Computed values

When a surface O atom (bonded to Si, and to Hf of the adsorbate; 0.4 Å below the adsorbate-free surface's top heavy atom) beside the adsorbed product of the step O-H* + Hf(OEt)4 → O-Hf(OEt)3* + EtOH on (101) face of alpha-cristobalite SiO2 carrying 4.9 hydroxyls per square nanometre as single silanols (adsorption density 0.61 nm⁻²) is calculated with HSE06 ΔSCF on r2SCAN+rVV10 geometries (remark: its lab check passed, but had no case like this; the product may have lower forms), the O 1s core-level binding energy (CLBE, from the surface's pre-adsorption vacuum level, aligned to one measured peak) is 536.56 eV and the oxygen 1s core-electron binding energy shift (ΔCEBE) from the same level in the substrate is -1.40 eV.

When bond-breaking attack by aqueous F⁻, with NH4⁺ present, on the Si–O bond of the low-k SiOCH model cluster Si(OSiH3)2(CH3)–OSiH3 (associative mechanism, 3 additional explicit waters, preformed etchant complex at 1 mol/L) is calculated with ωB97M-V/C-PCM//B3LYP-D4 (remark: this method missed its lab check), the relative Gibbs energy of the pre-reactive complex (25 °C, separated reactants as zero) is 42.4 kJ mol⁻¹, the G(TS1) − G(separated reactants) for Si–F formation at 25 °C is 57.4 kJ mol⁻¹, the Gibbs free energy change for forming the intermediate adduct from the separated reactants at 25 °C is 51.2 kJ mol⁻¹, the G_rel(TS2) at 25 °C (Si–O bond rupture, isolated reactants = 0) is 81.8 kJ mol⁻¹ and the G(product complex) − G(separated reactants) at 25 °C is 64.5 kJ mol⁻¹.

We ran harmonic transition-state theory on RPBE//rev-vdW-DF2 on the reaction Mo((CH3)3CN)2(N(CH3)2)2(NH3)* → Mo((CH3)3CN)2(N(CH3)2)2* + NH3* on Mo/N-terminated β-Mo2N(001) (remark: the program warned about an electronic state) and found that its log10(kf/s⁻¹) at 200 °C is 13.0, its log10(kf/s⁻¹) at 300 °C is 13.1, its log10(kf/s⁻¹) at 400 °C is 13.1 and its common logarithm of the rate constant of the back reaction in s⁻¹ per site, at 300 °C and unit coverages is 0.9.

When the gas-phase dissociation WHCl4 → WHCl3 + Cl is calculated with r2SCAN-D4//ωB97X-D3(BJ) (remark: not checked against measurements), the bond dissociation energy at 0 K is 3.08 eV.